Task: estimate the SevenNet-0 (machine-learned potential) result for Sc2IrAgAl4 (space group Amm2).
Answer: formation energy -0.63 eV/atom

Task: estimate the MS-PBEl result for CrTiB<sub>4</sub> (space group P6/mmm, no. 191).
Answer: formation energy -0.63 eV/atom

Task: estimate the BEEF-vdW result for CaMnIrGe2 (space group I-4m2).
Answer: formation energy -0.50 eV/atom

Task: estimate the DFT (r2SCAN) result for NiCo<sub>5</sub>MoTa (space group P4/mmm, no. 123).
Answer: formation energy 0.00 eV/atom

Task: estimate the PET-OMAD-S (machine-learned potential) result for Al<sub>2</sub>Ga<sub>3</sub>N<sub>4</sub>P (space group R3m, no. 160).
Answer: formation energy -0.74 eV/atom

Q: What does r²SCAN+D3(BJ) give for Be2AlGaSi2As6 (space group P1) (remark: doubtful: it includes the strain energy of another functional's geometry)?
A: The formation energy is -0.34 eV/atom.

Task: estimate the PET-MAD-S 1.6+D3(BJ) (machine-learned potential) result for Te2SbAsCl2 (space group Cm).
Answer: formation energy -0.49 eV/atom

Task: estimate the hybrid DFT (HSE06) result for ZnPbSe<sub>2</sub> (space group P4/mmm, no. 123) (remark: doubtful: it includes the strain energy of another functional's geometry).
Answer: formation energy -0.40 eV/atom

Task: estimate the DFT-PBEsol result for NaZn2AlSe4 (space group I-42m).
Answer: formation energy -0.78 eV/atom

Q: What does AM05 give for Ru2SiGe (space group P21) (remark: doubtful: it includes the strain energy of another functional's geometry)?
A: The formation energy is -0.51 eV/atom.

Task: estimate the DFT (r2SCAN) result for MoTi<sub>3</sub>Si<sub>2</sub> (space group Fmm2, no. 42).
Answer: formation energy -0.67 eV/atom

Q: What does r²SCAN-L give for PtZnO<sub>3</sub> (space group Cmmm, no. 65) (remark: doubtful: it includes the strain energy of another functional's geometry)?
A: The formation energy is -0.94 eV/atom.